[rev-vdW-DF2] Ti2Pt(100) surface in I4/mmm, 9.4 Å thick film (remark: doubtful: it includes the strain energy of another functional's geometry): E_surf = 2.48 J/m^2
[PET-OMat-S (machine-learned potential)] TiPt2CuAl2(110) surface in P2/m, 7.5 Å thick film: E_surf = 1.02 J/m^2
[DFT (r2SCAN)] Pb4GeSe5(100) surface in I4, 9.5 Å thick film: E_surf = 0.26 J/m^2
[PET-MAD-S 1.6+D3(BJ) (machine-learned potential)] avogadrite (KBF4) in Pnma, (100) surface, 13.0 Å film: E_surf = 0.35 J/m^2
[HISS] B2NP(100) surface in Pmn2_1, 7.2 Å thick film (remark: doubtful: it includes the strain energy of another functional's geometry): E_surf = 0.23 J/m^2
[PBEsol+D3(BJ)] Ga3Al2NP4(010) surface in Cm, 5.6 Å thick film (remark: doubtful: it includes the strain energy of another functional's geometry): E_surf = 1.31 J/m^2
[PET-MAD-S 1.6 (machine-learned potential)] MgY2Sc(110) surface in P4/mmm, 12.4 Å thick film: E_surf = 1.05 J/m^2
[DFT (PBEsol)] K2NaCdF6 in I4/m, (100) surface, 12.0 Å film: E_surf = 0.36 J/m^2
[PET-MAD-S 1.6 (machine-learned potential)] TaVB3 in Cmcm, (001) surface, 9.1 Å film: E_surf = 3.34 J/m^2
[r2SCAN+SOC] Ba2SnTe3(11-20) surface in P-3m1, 11.9 Å thick film (remark: doubtful: it includes the strain energy of another functional's geometry): E_surf = 0.44 J/m^2
[WC] Hf2In5(100) surface in P4/mbm, 5.1 Å thick film (remark: doubtful: it includes the strain energy of another functional's geometry): E_surf = 1.13 J/m^2
[DFT (PBEsol)] Mg2AgInSe4 in Cm, (010) surface, 10.6 Å film: E_surf = 0.38 J/m^2
[DFT (r2SCAN)] Hg2SiS4(101) surface in I-42m, 5.0 Å thick film: E_surf = 0.12 J/m^2
[DFT (r2SCAN)] Sc4N2Se3(010) surface in C2/m, 7.3 Å thick film: E_surf = 1.12 J/m^2
[PET-OMAD-S (machine-learned potential)] BaAg2In2(100) surface in P4/nmm, 7.2 Å thick film (remark: doubtful: the cells may differ in a second way, such as a distortion that only some of them made, so their differences needn't come from the stated change): E_surf = 0.64 J/m^2
[DFT (r2SCAN)] Pd8Au2Te in C2/m, (110) surface, 7.8 Å film: E_surf = 1.46 J/m^2
[DFT (PBEsol)] MgCN2 (magnesium cyanamide) in R-3m, (10-10) facet, 6.6 Å thick film: E_surf = 1.46 J/m^2
[GAM] CoPt3Ni2(010) surface in Cmmm, 11.4 Å thick film (remark: doubtful: it includes the strain energy of another functional's geometry): E_surf = 1.95 J/m^2
[PET-OMAD-S (machine-learned potential)] ZrTiSi(001) surface in I4/mmm, 22.0 Å thick film: E_surf = 1.52 J/m^2
[DFT (PBEsol)] HgGaSbTe in R3m, (11-20) surface, 11.1 Å film: E_surf = 0.32 J/m^2
[hybrid DFT (HSE06)] In3Ga2As2Sb3(11-20) surface in R3m, 6.6 Å thick film (remark: doubtful: it includes the strain energy of another functional's geometry): E_surf = 0.51 J/m^2
[TM] Ta2VO6(010) surface in C2/m, 3.7 Å thick film (remark: doubtful: it includes the strain energy of another functional's geometry): E_surf = 1.05 J/m^2
[HISS] RaGaAs(11-20) surface in P3m1, 8.7 Å thick film (remark: doubtful: it includes the strain energy of another functional's geometry): E_surf = 0.39 J/m^2
[SOGGA] ScTiPd2 in P4/mmm, (110) surface, 6.7 Å film (remark: doubtful: it includes the strain energy of another functional's geometry): E_surf = 1.52 J/m^2
[hybrid DFT (HSE06)] Al2MoO6(001) surface in P4_2/mnm, 4.3 Å thick film: E_surf = 1.89 J/m^2
[DFT (r2SCAN)] V2IrTe6 in C2/m, (100) surface, 9.6 Å film: E_surf = 0.52 J/m^2
[r2SCAN+rVV10] Y3GaSe2(010) surface in Immm, 8.6 Å thick film (remark: doubtful: it includes the strain energy of another functional's geometry): E_surf = 0.91 J/m^2
[HISS] TaMo2CN2(11-20) surface in P-6m2, 4.3 Å thick film (remark: doubtful: it includes the strain energy of another functional's geometry): E_surf = 3.49 J/m^2
[r2SCAN+SOC] Sc4BBrCl4 in C2/m, (010) surface, 5.3 Å film (remark: doubtful: it includes the strain energy of another functional's geometry): E_surf = 1.02 J/m^2
[SevenNet-0 (machine-learned potential)] MoPd8(100) surface in I4/mmm, 8.2 Å thick film: E_surf = 1.51 J/m^2
[WC] V3Mo in Immm, (100) surface, 9.0 Å film (remark: doubtful: it includes the strain energy of another functional's geometry): E_surf = 3.11 J/m^2
[DFT (LDA)] LiCaSb(001) surface in Pnma, 8.2 Å thick film: E_surf = 0.87 J/m^2